ωB97M-V//r²SCAN+rVV10 run on hydroxylated (101) surface of α-cristobalite SiO2, 4.9 OH nm⁻², all single silanols, reaction O-H* + SiH3(NiPr2) → O-SiH3* + HNiPr2 (first ligand exchange), 1.63 nm² simulation cell (remark: r2SCAN+rVV10 missed its lab check on barriers) finished: activation energy from the adsorbed state = 0.32 eV, ETS relative to separated reactants = -0.50 eV, backward barrier from the adsorbed products = 0.74 eV, overall reaction barrier, maximum energy rise from any state to a subsequent state, including product desorption = 0.50 eV
HISS run on self-trapped holes (a peroxide at charge +2) in amorphous In-Ga-Zn oxide (In:Ga:Zn = 3:1:1), Fermi level at the conduction band minimum, against the perfect film (remark: a learned potential made the glass; not checked against measurements, and a related check on crystals missed) finished: standard deviation over sites at the top of the valence band of the formation energy (charge +2) = 0.37 eV
RPBE//rev-vdW-DF2 run on Ru(10-15)-mediated conversion of the BOC(CH3)(CHC(CH3)(O)) adsorbate to acetylacetonate and B adspecies, acac: acetylacetonate (remark: not checked against measurements) finished: reaction energy with each species adsorbed separately = -0.05 eV
r²SCAN+rVV10 run on otherwise Cl-saturated Si(001)(2×1) containing rebonded SB steps, reaction H* + H* → H2(g) (recombinative desorption) at two neighbouring rebonded atoms at a step's foot (Si-H and Si-H), 4.73 nm² simulation cell finished: R(H-H) in the transition-state geometry, new bond = 0.79 Å, transition-state interatomic distance of the Si–H bond broken in the reaction, smaller of two values = 2.30 Å, TS bond length of the longer of the two Si–H bonds that are cleaved = 2.31 Å, lower bound on the TS imaginary frequency = 301 cm-1
PBEsol + defect scattering theory run on Mo in Im-3m, Ge on Mo's site finished: residual resistivity increase per at.% of defects, dilute limit = 6.01 μΩ cm per at.%
ωB97X-D3(BJ) run on intermediate of the gas-phase ligand exchange Al(CH3CH(CH3)O)(CH3)2 + Zn(C2H5)2 → Al(C2H5)(CH3)2 + Zn(CH3CH(CH3)O)(C2H5), 2S+1 = 1, both reactant-side and product-side bonds present finished: separation of the zinc and oxygen atoms between which the reaction forms a bond = 1.95 Å, Mayer bond index of the Zn-O bond that the reaction creates = 0.44
r²SCAN run on amorphous InGaZnO4 of low density (5.53 g/cm³), O atom (bonded to 2 In and 1 Ga; 2.74 Å from the defect) at interstitial H (charge -1; as H on metal; nearest metals In at 1.8 Å, In at 2.1 Å, Zn at 2.9 Å, In at 3.4 Å and In at 3.5 Å) (remark: not checked against measurements; a learned potential made the glass; usually not the lowest form at this charge; without the cell's charged background, about 0.2 eV higher per unit of positive charge; with the core hole its sign may differ) finished: O 1s binding energy shift in the initial-state approximation, relative to the O mean in the pristine film = -0.49 eV, initial-state ΔBE(O 1s) vs. the same atom without the defect = -0.25 eV
LAK run on hexagonal Ni2SbTe2 in P63/mmc, DFT-r2SCAN optimised crystal structure (remark: without dispersion, so weakly bound layers or chains may lie too far apart) finished: specific Sharvin conductance, (0001) plane = 0.163 ×10¹⁵ S/m², specific Sharvin conductance, (10-10) plane = 0.396 ×10¹⁵ S/m², specific Sharvin conductance, (11-20) plane = 0.395 ×10¹⁵ S/m², specific Sharvin conductance, (10-11) plane = 0.389 ×10¹⁵ S/m²
transition-state theory on ωB97M-V//r²SCAN+rVV10 run on amorphous Al2O3 surface with an OH density of 7.2 nm⁻², reaction Mo(CO)6 → Mo(CO)5* + CO at a full inhibitor layer of ethanethiol (bound by EtSH + OH* → C2H5S* + H2O; 4.5 per nm²), in-plane cell area 1.11 nm², pressure of the gas 10 Pa (remark: not checked against measurements; from a constrained structure, not a true saddle; one patch of a glass that a learned potential made; the slab has a lower form; with estimated vibrations) finished: log10 of the rate constant from the adsorbed state in s⁻¹ at 250 °C = -13.9
r²SCAN-D4//ωB97X-D3(BJ) run on gas-phase dissociative electron attachment e⁻ + Zn(CH2tBu)Cl → Zn(CH2tBu)⁻ + Cl (remark: not checked against measurements) finished: thermochemical threshold at 0 K = 3.89 eV
r²SCAN+rVV10//rev-vdW-DF2 run on surface reaction CH2* + O* ⟶ CH* + OH* on the Ir(111) slab (remark: the same calculation in rev-vdW-DF2 missed its lab check) finished: E_act vs. separately adsorbed reactants = 1.45 eV
GGA-PBEsol run on a single Cu adatom at a close-packed step, with Ni in every second site of its edge, of Cu(100) (remark: the same calculation in r2SCAN+rVV10 missed its lab check on barriers; the added element's arrangement is assumed) finished: upper-terrace diffusion barrier (hopping) = 0.633 eV, energy barrier for hops parallel to the step, at its lower edge = 0.396 eV, barrier for adatom descent by rolling over the step edge, from the upper-edge site = 0.813 eV, ES barrier for descent by hopping, E_saddle(step) − E_saddle(terrace) = 0.087 eV, Eex for descent of the step (from the upper edge) = 0.673 eV, ES barrier for descent by exchange, E_saddle(step) − E_saddle(terrace) = -0.053 eV